First-principles data

CdI2-type HfSe<sub>2</sub>, ultrathin sheet, 1 layer; rev-vdW-DF2; VBM depth below vacuum 5.69 eV
Ge<sub>2</sub>Si (space group P-3m1), (10-10) facet, 3.4 Å film, hydrogen-capped; DFT (PBEsol); VBM depth below vacuum 5.09 eV
SnGe<sub>3</sub>Se<sub>3</sub>Te (space group R3m), (11-20) facet, 10.1 Å film; DFT-LDA; VBM depth below vacuum 5.04 eV
Ba<sub>3</sub>Cu<sub>2</sub>O<sub>5</sub> (space group Immm), (0 1 0) facet, 4.0 Å film; HSE12s+SOC (remark: doubtful: this k-mesh is coarse for a metal); VBM depth below vacuum 3.37 eV
Ga<sub>3</sub>Al<sub>2</sub>P<sub>5</sub> (space group C2), (1 0 0) facet, 17.2 Å film; HISS; VBM depth below vacuum 5.46 eV
Y2CI2 (space group P-3m1), sheet, 3 layers; HSE12s+SOC; VBM depth below vacuum 5.37 eV
CsKAgSb (space group Ama2), (1 1 0) facet, 5.1 Å film; r2SCAN+D3(BJ); VBM depth below vacuum 2.22 eV
Cs<sub>2</sub>VF<sub>4</sub> (space group I4/mmm), (1 0 0) facet, 10.6 Å film; DFT (PBEsol) (remark: not the ground state); VBM depth below vacuum 0.63 eV